WSi3C4(010) slab (Cm, monoclinic), film thickness 4.6 Å | DFT-HSE06 (remark: doubtful: this k-mesh is coarse for a metal) | electron affinity 4.5 eV